DFT results

GGA-PBEsol gives a neutral indium vacancy (V_In) in In4Ga3AlSe8 (P-42m, no. 111) (vs. pure elements, 32 atoms/cell) (remark: doubtful: a reported test of magnetic order or of stability may not show what is said of it) a formation enthalpy of 0.88 eV. r2SCAN+SOC gives a neutral carbon interstitial (C_i) in HfTa2C2 (Immm, no. 71) (vs. pure elements, 35 atoms/cell) (remark: doubtful: it includes the strain energy of another functional's geometry) a formation enthalpy of -1.56 eV. HSE gives a neutral titanium vacancy (V_Ti) (site 2 of 5) in Ti5Cu3Al2 (P3m1, no. 156) (vs. pure elements, 40 atoms/cell) (remark: doubtful: it includes the strain energy of another functional's geometry) a formation enthalpy of 1.96 eV. HSE predicts that a neutral ytterbium interstitial (Yb_i) in half-Heusler YbPdBi (vs. pure elements, 24 atoms/cell) (remark: doubtful: it includes the strain energy of another functional's geometry) has a formation enthalpy of -0.74 eV. BEEF-vdW gives a neutral tantalum vacancy (V_Ta) in TaPt4 (C2/m, no. 12) (30-atom cell, Pt-rich growth conditions) (remark: doubtful: it includes the strain energy of another functional's geometry) a formation enthalpy of 1.21 eV. optB86b-vdW gives a neutral Ti vacancy in TiTaNi2Si2 (Amm2) (24-atom cell, from the pure elements) (remark: doubtful: it includes the strain energy of another functional's geometry) a formation enthalpy of 2.80 eV. HSE predicts that neutral antisite indium on the magnesium sublattice (In_Mg) in MgRh2In (P4/mmm, no. 123) (vs. pure elements, 32 atoms/cell) (remark: doubtful: it includes the strain energy of another functional's geometry) has a formation enthalpy of -0.09 eV. GGA-PBEsol gives a neutral lanthanum vacancy (V_La) (17-fold site) in La2RhPtZn4 (Amm2, no. 38) (vs. pure elements, 32 atoms/cell) (remark: doubtful: it relaxed to a cell whose proportions differ from the given one's by over 8%) a formation enthalpy of 3.42 eV. rev-vdW-DF2 gives a neutral silicon vacancy (V_Si) (site 6 of 6) in SnSi3C2Ge2 (P3m1, no. 156) (vs. pure elements, 48 atoms/cell) (remark: doubtful: it includes the strain energy of another functional's geometry) a formation enthalpy of 1.01 eV. HSE gives a neutral germanium interstitial (Ge_i) in Y2Zn6Ge3 (P31m, no. 157) (vs. pure elements, 33 atoms/cell) (remark: doubtful: it includes the strain energy of another functional's geometry) a formation enthalpy of 3.36 eV. PET-OMat-S (machine-learned potential) predicts that a neutral molybdenum vacancy (V_Mo) in NbMoCo4 (P-6m2, no. 187) (vs. pure elements, 36 atoms/cell) has a formation enthalpy of 2.08 eV. optPBE-vdW gives a neutral tellurium vacancy (V_Te) (site 3 of 4) in MgCd3Se2Te2 (P3m1, no. 156) (vs. pure elements, 48 atoms/cell) (remark: doubtful: it includes the strain energy of another functional's geometry) a formation enthalpy of 3.09 eV. HSE predicts that a neutral N vacancy (site 2 of 6) in GaAl5N6 (Amm2) (48-atom cell, from the pure elements) (remark: doubtful: it includes the strain energy of another functional's geometry) has a formation enthalpy of 5.75 eV. PET-OMat-S (machine-learned potential) predicts that neutral antisite sulfur on the phosphorus sublattice (S_P) in CuPS (Pnma, no. 62) (vs. pure elements, 24 atoms/cell) has a formation enthalpy of 1.17 eV. GGA-PBEsol predicts that neutral hydrogen in an interstitial position (H_i) in Cu4Al3 (R-3, no. 148) (28-atom cell, Al-rich growth conditions) has a formation enthalpy of 1.06 eV. OFR2 gives a neutral Ag vacancy in Au3Ag2 (P4/m) (30-atom cell, Au-rich) (remark: doubtful: it includes the strain energy of another functional's geometry) a formation enthalpy of 0.72 eV. HSE predicts that neutral antisite aluminum on the phosphorus sublattice (Al_P) (site 4 of 4) in In5AlP4As2 (Pm, no. 6) (vs. pure elements, 24 atoms/cell) (remark: doubtful: it includes the strain energy of another functional's geometry) has a formation enthalpy of 3.27 eV. mBEEF gives a neutral zirconium interstitial (Zr_i) in ZrSnS3Se (Pmn21, no. 31) (vs. pure elements, 24 atoms/cell) (remark: doubtful: it includes the strain energy of another functional's geometry) a formation enthalpy of -3.22 eV. HSE gives a neutral O vacancy (site 3 of 3) in FeTeO3F (P21/c) (48-atom cell, from the pure elements) (remark: not the ground state; doubtful: it includes the strain energy of another functional's geometry) a formation enthalpy of 3.30 eV. r²SCAN gives a neutral Te vacancy in PtGeTe (P213) (24-atom cell, from the pure elements) a formation enthalpy of 2.36 eV. MACE-MPA-0 (machine-learned potential) gives a neutral sulfur interstitial (S_i) in In6Se3S2 (C2/m, no. 12) (vs. pure elements, 33 atoms/cell) a formation enthalpy of 0.17 eV. rVV10 predicts that a neutral sulfur vacancy (V_S) (site 4 of 8) in NbW2SnS8 (P3m1, no. 156) (vs. pure elements, 36 atoms/cell) has a formation enthalpy of 2.50 eV. PBEsol+D3(BJ) gives a neutral lithium vacancy (V_Li) (9-fold site) in Li14P2N6O3 (P-3, no. 147) (vs. pure elements, 25 atoms/cell) (remark: doubtful: it includes the strain energy of another functional's geometry) a formation enthalpy of 2.53 eV. HSE gives a neutral bismuth vacancy (V_Bi) in La6AlBi (P4/mmm, no. 123) (vs. pure elements, 32 atoms/cell) (remark: doubtful: it includes the strain energy of another functional's geometry) a formation enthalpy of 3.92 eV. GGA-PBEsol predicts that a neutral selenium vacancy (V_Se) in Pb3S2Se (P4/mmm, no. 123) (vs. pure elements, 24 atoms/cell) has a formation enthalpy of 1.88 eV. MACE-MPA-0 (machine-learned potential) gives neutral hydrogen in an interstitial position (H_i) in MgZnGa2Al2O8 (Imm2, no. 44) (vs. pure elements, 28 atoms/cell) a formation enthalpy of 2.56 eV. DFT-LDA predicts that a neutral silicon vacancy (V_Si) in CaLa2Si2 (P4/mbm, no. 127) (vs. pure elements, 30 atoms/cell) (remark: doubtful: it includes the strain energy of another functional's geometry) has a formation enthalpy of 2.33 eV. GGA-PBEsol predicts that a neutral Hf-on-Mg antisite in MgHfO3 (R-3) (40-atom cell, from the pure elements) has a formation enthalpy of 2.20 eV. r²SCAN predicts that a neutral scandium vacancy (V_Sc) (next to 3 Ag, 1 Cu, 4 Pt and 6 Sc) in Sc4Pt2AgCu (R-3m, no. 166) (vs. pure elements, 32 atoms/cell) has a formation enthalpy of 2.17 eV. r²SCAN gives a neutral arsenic vacancy (V_As) (3-fold site) in CsMgInAs2 (C2/m, no. 12) (vs. pure elements, 30 atoms/cell) (remark: doubtful) a formation enthalpy of 1.93 eV. rVV10 gives a neutral Te interstitial in Pt5Se9Te (P3m1) (45-atom cell, from the pure elements) a formation enthalpy of 2.60 eV. r²SCAN gives a neutral platinum vacancy (V_Pt) (site 2 of 2) in Pt4PdS8 (R-3m, no. 166) (vs. pure elements, 26 atoms/cell) a formation enthalpy of 1.57 eV.